Calculations on a single P-for-Si substitution in the terminating Si plane of ZrSi₂(021) (axes c < a < b) with r2SCAN+rVV10 on rescaled rev-vdW-DF2 geometries (remark: the same calculation in rev-vdW-DF2 missed its lab check on pure metals) yield a formation energy of substitutional P at the Si site relative to PH₃(g) − 3/2 H₂(g) and Si(s) of -1.48 eV and an impurity segregation energy, E(this site) − E(same site type 5.6 Å deep) of -0.92 eV.

Calculations on the Sn_Ni defect 1.7 Å beneath the Ni/Si-terminated (111) surface of NiSi (axes b < a < c, Sn relaxes off the site) with RPBE on rescaled rev-vdW-DF2 geometries (remark: the same calculation in rev-vdW-DF2 missed its lab check on pure metals; metastable, as the impurity lies over 1 eV lower away from the site) yield a substitution energy (Sn taken from solid α-Sn, Ni returned to ferromagnetic solid Ni) of 2.73 eV.

Calculations on Sc in place of one Si atom 3.1 Å below the Si-terminated C54-TiSi2(111) surface (axes a < b < c) with RPBE on rescaled rev-vdW-DF2 geometries (remark: the same calculation in rev-vdW-DF2 missed its lab check on pure metals; the clean surface is partly reconstructed) yield a ΔE_sub (Sc from Sc(s), Si to Si(s)) of 0.65 eV and an impurity segregation energy, E(this site) − E(same site type 4.4 Å deep) of -0.36 eV.

Calculations on the Cu_Si defect 3.5 Å beneath the Ni-terminated (100) surface of δ-Ni₂Si (axes b < a < c) with r2SCAN+rVV10 on rescaled rev-vdW-DF2 geometries (remark: the same calculation in rev-vdW-DF2 missed its lab check on pure metals; the clean slab may be magnetic) yield a ΔE_sub (Cu from Cu(s), Si to Si(s)) of 1.81 eV.